AgMnF₄ (space group I4₁md) by r2SCAN+U => valence-band effective DOS at 300 K 6.9e+19 cm⁻³, valence-band separation E_v1 − E_v2 within the VBM spin channel 0.27 eV, energy spacing ΔE between the α- and β-spin valence-band tops 0.35 eV
BaAu₄As₂ (space group C2/m) by r2SCAN+rVV10 (remark: elastically unstable) => elastic modulus c44 -10.4 GPa, elastic modulus c55 20.8 GPa, elastic modulus c66 -0.4 GPa, elastic modulus c15 26.5 GPa, elastic modulus c25 7.8 GPa, elastic modulus c35 1.2 GPa
WNi₂Rh₂ (space group C2/m) by r²SCAN => magnetization 0.21 T, spin polarisation at the Fermi level -45 %
LiBiO₃ (space group Pccn) by HSE => calculated minimum direct band gap 1.60 eV, calculated band gap including spin-orbit coupling 1.64 eV, calculated direct band gap with SOC 1.64 eV [measured: optical gap 1.8 eV (diffuse reflectance)]
AgPbF4 (space group I4/mcm) by r²SCAN => volume per atom 15.8 Å³/atom
Pd₁₂Ag₃Sb (space group P4/mmm), 121Sb Mössbauer parameters by r²SCAN => δ(Sb) relative to InSb 0.81 mm/s, nuclear quadrupole coupling constant of antimony 1.56 mm/s, antimony electric field gradient (V_zz) -3.55 ×10²¹ V/m², electric field gradient asymmetry η at the antimony nucleus 0.00
HfNb₂Mn (space group Immm) by r²SCAN => magnetization M 0.00 μB/atom
Hg(BF₄)Cl (space group C2/m) by r2SCAN+rVV10 => minimum boron–fluorine bond distance d_min 1.39 Å, minimum mercury–fluorine bond distance d_min 2.23 Å, minimum mercury–chlorine bond distance d_min 2.37 Å
Fe₆Zn₂B (space group Fm3̄m) by r²SCAN => calculated VBM–CBM gap 0.00 eV
Bi₂In₄S₉ (space group P3̄c1) by HSE => calculated VBM–CBM gap 1.95 eV
Rh₂InSn₂ (space group Pmmn) by r²SCAN => absorption cross section per particle volume (C_abs/V) for a small sphere immersed in water, 400 to 700 nm 18 μm²/μm³, absorption cross section per particle volume (C_abs/V) for a small sphere immersed in water, 700 to 1350 nm 5.6 μm²/μm³
La4ZnAl (space group C2/m) by r²SCAN => formation enthalpy -0.25 eV atom⁻¹
KSr2SbCl8 (space group P2/m) by r2SCAN+rVV10 => effective electron mass at 2° to the [101] direction 0.46 m0, effective electron mass at 2° to the [101̄] direction 8.9 m0
Pb₂Sb₂S₅ (space group Pnma) by r2SCAN+rVV10 => volume per atom 25.1 Å³/atom
RbSrAsCl₆ (space group P312) by r2SCAN + SOC => spin splitting of the valence band 0.00 meV, magnitude of the conduction-band spin splitting 170 meV
Zr₄Co₇Ge₆ (space group Im3̄m) by r²SCAN => minimum cobalt–germanium bond distance d_min 2.43 Å, minimum zirconium–cobalt bond distance d_min 2.78 Å